Simulation summary

crystal & system & theory & remark & result \\
\hline
H-terminated Si(100)-(2×1) with one H per dimer atom & reaction Si-H* + SiH2(NEt2)2 → Si-NEt2* + SiH3(NEt2) (ligand's swap with surface hydrogen), 1.18 nm² supercell & HSE06-D3(BJ)//r2SCAN+rVV10 & not checked against measurements; a higher saddle may lie on the way; a lower path may exist; crowded by its periodic images & energy barrier relative to the adsorbed reactants 1.18 eV; E$_{TS}$ relative to the separated reactants 0.40 eV; reverse activation barrier E$_{a}$,r with respect to the adsorbed products 0.96 eV; overall barrier height including desorption, max(E$_{j}$ − E$_{i}$) over all states i and later states j 1.18 eV \\
amorphous SiO$_{2}$ surface with an OH density of 4.1 nm⁻² & reaction O-H* + O-Sb(NMe2)2* → (O)2Sb(NMe2)* + HNMe2 (later ligand exchange; following O-H* + Sb(NMe2)3 → O-Sb(NMe2)2* + HNMe2; the grafted Sb is bonded to one O of the surface), 1.45 nm² surface cell & RPBE//r2SCAN+rVV10 & r2SCAN+rVV10 missed its lab check on barriers; may be largely strain; one patch of a glass that a learned potential made & barrier height 0.38 eV; E$_{b}$,rev referenced to the adsorbed products 0.00 eV; energetic span δE, max(E$_{j}$ − E$_{i}$) with state j after state i, desorption included 0.38 eV \\
β2 phase of the otherwise clean GaAs(001)-(2×4) surface & reaction AsH3(g) + Cl* → AsH2* + HCl(g) (exchange with a surface group; the molecule's H atom bonds to the surface group's Cl atom, and the rest of the molecule stays on the surface) at a surface Ga atom at the trench's edge, H on an adjacent As, 2.55 nm² surface cell & r2SCAN+rVV10 & not checked against measurements & activation barrier relative to the adsorbed state 1.90 eV; transition state energy with respect to the isolated reactants 1.16 eV; E$_{b}$,rev referenced to the adsorbed products 1.08 eV \\
H-covered GaN(000-1) & reaction GaCl(g) + H* → GaHCl* (insertion in a surface bond) at a surface N atom, H on three top atoms in four, 1.05 nm² cell & r2SCAN+rVV10 & not checked against measurements & activation barrier relative to the adsorbed state 1.77 eV; transition state energy with respect to the isolated reactants 0.21 eV; E$_{a}$,rev 1.25 eV \\
glassy La$_{2}$Si$_{2}$O$_{7}$ & reaction La-O + H2S → La-SH + H-O of one molecule with one La-O bond, reaction at the bond whose TS lies lowest of those examined & PBE0-D3(BJ) on r2SCAN+rVV10 geometries & barely checked against measurements; a learned potential made the glass; probably about 0.2 eV too low, to judge by coupled cluster on molecules; the search is unsure in glasses with a metal; the molecule may have easier ways to react; the attacked bond doesn't fully break & activation energy relative to the molecule's lowest-energy state next to the bond 0.20 eV \\
β-Si3N4(0001) with 6.0 NH2 and 6.0 NH per nm² & reaction N-H* + Mn(EtCp)2 → N-Mn(EtCp)* + EtCpH (first ligand exchange), 1.50 nm² cell & HSE06-D3(BJ)//r2SCAN+rVV10 & r2SCAN+rVV10 missed its lab check on barriers; a higher saddle may lie on the way; a spin crossing wasn't calculated & activation barrier relative to the adsorbed state 0.85 eV; E$_{b}$,rev referenced to the adsorbed products 0.34 eV \\
otherwise H-covered Ge(001)-2×1 & reaction SbH3(g) → SbH2* + H* (dissociative adsorption; SbH2 goes to the Sn atom and H to the Ge atom) at the two atoms of one dimer (bare Ge and bare Sn), 2.56 nm² cell & rev-vdW-DF2//r2SCAN+rVV10 & r2SCAN+rVV10 missed its lab check on barriers; one fragment hasn't reached its own site & activation barrier relative to the adsorbed state 0.42 eV; transition state energy with respect to the isolated reactants -0.22 eV \\
otherwise H-covered Ge(001)-2×1 & reaction B(C2H5)2* → BH(C2H5)* + C2H4(g) (β-hydride elimination; the group's β H atom goes to the B atom that bore the alkyl) at the two atoms of one dimer (Ge-B(C2H5)2 and Ge-H), 2.56 nm² cell & rev-vdW-DF2//r2SCAN+rVV10 & not checked against measurements; a lower path may exist; no saddle was found & barrier height 1.58 eV \\
bare Rh(111) & reaction NH3 → NH2* + H* (dissociative adsorption), 0.99 nm² cell & rev-vdW-DF2//r2SCAN+rVV10 & r2SCAN+rVV10 missed its lab check on barriers; its electronic state is in doubt; r2SCAN+rVV10's magnetism here may be an artefact & activation barrier relative to the adsorbed state 1.37 eV; transition state energy with respect to the isolated reactants 0.24 eV; E$_{a}$,rev 1.20 eV \\
β phase of the clean AlAs(001)-c(4×4) surface & reaction Ga(CH3)3(g) → Ga(CH3)2* + CH3* (dissociative adsorption) at the two atoms of one dimer (bare As and bare As), site: central dimer of a block, cell area: 1.28 nm² & rev-vdW-DF2//r2SCAN+rVV10 & r2SCAN+rVV10 missed its lab check on barriers; a lower path may exist & activation barrier relative to the adsorbed state 1.38 eV; transition state energy with respect to the isolated reactants 0.84 eV; E$_{a}$,rev 1.76 eV; overall kinetic barrier (largest cumulative energy climb between any state and a later one) 1.38 eV \\
hydroxylated monoclinic HfO2(-111), with 2.3 terminal OH and 2.3 bridging OH per nm² & reaction O-H* + GaCl3 → O-GaCl2* + HCl (first ligand exchange), 1.31 nm² cell & rev-vdW-DF2//r2SCAN+rVV10 & r2SCAN+rVV10 missed its lab check on barriers; a higher saddle may lie on the way & energy barrier relative to the adsorbed reactants 1.26 eV; E$_{TS}$ relative to the separated reactants -1.08 eV; reverse barrier from an intermediate 0.77 eV; overall barrier height including desorption, max(E$_{j}$ − E$_{i}$) over all states i and later states j 1.28 eV \\
otherwise clean InAs(110) & reaction PH3(g) + CH3* → PH2* + CH4(g) (exchange with a surface group; the molecule's H atom bonds to the surface group's C atom, and the rest of the molecule stays on the surface) at a surface In atom, a neighbouring As bears H, 1.57 nm² cell & RPBE//r2SCAN+rVV10 & not checked against measurements & activation barrier relative to the adsorbed state 1.11 eV; transition state energy with respect to the isolated reactants 0.98 eV; E$_{b}$,rev referenced to the adsorbed products 1.64 eV \\
uncovered (010) surface of beta-phase Ga$_{2}$O$_{3}$ & etch step *OH + *OH → *O + H2O(g) (H2O forming from OH and a neighbouring OH; once the site has reacted with 2 HCl), 1.37 nm² surface cell & RPBE//r2SCAN+rVV10 & not checked against measurements; a higher saddle may lie on the way; the initial surface may have a lower form; the saddle covers only a later part of the step; the surface is metastable, as it has a lower form & ΔE‡ 1.60 eV \\
otherwise clean AlN(10-10) & reaction NH2* + H* → NH* + H2(g) (elimination from an adsorbed fragment; the group's H leaves with the other site's H) at two bonded surface atoms (Al-NH2 and N-H), 1.23 nm² cell & RPBE//r2SCAN+rVV10 & not checked against measurements; a structure isn't fully relaxed; the surface rearranged as it relaxed & activation energy from the start of the reaction path 5.35 eV \\
diamond (110) (H-terminated apart from the reacting site) & reaction CH3* + H* → CH4(g) (recombinative desorption) at two bonded surface atoms (C-CH3 and C-H), 1.07 nm² surface cell & r2SCAN+rVV10 & this method missed its lab check on barriers; a higher saddle may lie on the way; the saddle covers only part of the step & activation energy from the start of the reaction path 2.89 eV; E$_{b}$,rev referenced to the adsorbed products 1.07 eV \\
chlorine-passivated silicon (001) 2×1 surface with one buried P atom just under the reaction site & reaction SiCl2(g) + Cl* → SiCl3* (insertion in a surface bond) at a surface Si atom, 2.36 nm² surface cell & HSE06-D3(BJ)//r2SCAN+rVV10 & not checked against measurements; its electronic state is in doubt & forward activation energy, maximum minimum-to-transition-state rise 0.17 eV; back-reaction barrier (largest minimum-to-saddle climb) 1.31 eV \\
hydroxylated α-Al2O3(0001), with 15.3 bridging OH per nm² & reaction O-H* + V(NMe2)4 → O-V(NMe2)3* + HNMe2 (first ligand exchange), 1.37 nm² cell & RPBE//r2SCAN+rVV10 & r2SCAN+rVV10 missed its lab check on barriers & activation barrier relative to the adsorbed state 2.27 eV; transition state energy with respect to the isolated reactants 2.77 eV; E$_{b}$,rev referenced to the adsorbed products 1.80 eV; energetic span δE, max(E$_{j}$ − E$_{i}$) with state j after state i, desorption included 2.77 eV \\
CaF2(111) & ligand transfer F* + SiCl4 → Cl* + SiFCl3, which hands Cl to a top Ca atom (originally bonded to 7 F), 1.52 nm² cell & ωB97M-V//r2SCAN+rVV10 & r2SCAN+rVV10 missed its lab check on barriers & activation energy from the initial state 0.40 eV \\
unmodified ($\bar{1}$11) face of monoclinic-phase ZrO$_{2}$ & ligand transfer O* + TiF4 → O-TiF3* + F*, which hands F to a top Zr atom (originally bonded to 6 O), 1.33 nm² surface cell & ωB97M-V//r2SCAN+rVV10 & not checked against measurements & activation barrier relative to the adsorbed state 0.34 eV; TS energy relative to separated reactants -2.67 eV; reverse reaction barrier 0.15 eV; overall barrier height, max(E$_{j}$ − E$_{i}$) for state j after state i 0.34 eV \\
InP(110) clean surface & reaction SiH3(NiPr2) → SiH3* + NiPr2* (dissociative adsorption), 1.47 nm² surface cell & RPBE//r2SCAN+rVV10 & r2SCAN+rVV10 missed its lab check on barriers; a lower path may exist & activation barrier relative to the adsorbed state 1.15 eV; transition state energy with respect to the isolated reactants 1.87 eV; E$_{a}$,rev 0.85 eV; overall kinetic barrier (largest cumulative energy climb between any state and a later one) 1.87 eV \\
Si(001) 2x1 (rest of the surface covered with H) & reaction F* + H* → HF(g) (recombinative desorption) at facing atoms of two dimer rows (Ge-F and Ge-H), 2.36 nm² supercell & HSE06-D3(BJ)//r2SCAN+rVV10 & r2SCAN+rVV10 missed its lab check on barriers; a state with two lone dangling bonds may have a lower, spin-polarized form & activation energy E$_{a}$ 2.17 eV; reverse activation barrier E$_{a}$,r with respect to the adsorbed products 0.34 eV; overall barrier height including desorption, max(E$_{j}$ − E$_{i}$) over all states i and later states j 2.17 eV \\
Re(0001) with 5.7 Cl per nm² on its terrace & etch step *ReO3 + *Cl → ReO3Cl(g) (the Re is an adatom, and takes Cl from the terrace), 1.05 nm² cell & r2SCAN+rVV10 & not checked against measurements; a higher saddle may lie on the way & activation energy barrier 1.54 eV; reverse barrier height referenced to the adsorbed products 0.65 eV; highest overall barrier between any state and a later state, with the desorption step counted 4.05 eV \\
hydrogenated a-Si containing 10 atomic percent hydrogen (represented by H$_{12}$Si$_{108}$) & reaction Si-Si + CH3OH → Si-OCH3 + H-Si of one molecule with one Si-Si bond, reaction at the bond whose TS lies lowest of those examined & PBE0-D3(BJ) on r2SCAN+rVV10 geometries & barely checked against measurements; a learned potential made the glass; probably about 0.2 eV too low, to judge by coupled cluster on molecules; includes the molecule's move from another atom, where it may react more easily & activation energy relative to the molecule's lowest-energy state next to the bond 1.06 eV \\
hydroxylated MgO(111), with 13.1 bridging OH per nm² & reaction O-H* + SiH3(NiPr2) → O-SiH3* + HNiPr2 (first ligand exchange), 0.91 nm² supercell & HSE06-D3(BJ)//r2SCAN+rVV10 & r2SCAN+rVV10 missed its lab check on barriers; a higher saddle may lie on the way; a lower path may exist & energy barrier relative to the adsorbed reactants 0.76 eV; E$_{TS}$ relative to the separated reactants 0.03 eV; reverse activation barrier E$_{a}$,r with respect to the adsorbed products 1.94 eV; overall barrier height including desorption, max(E$_{j}$ − E$_{i}$) over all states i and later states j 0.76 eV \\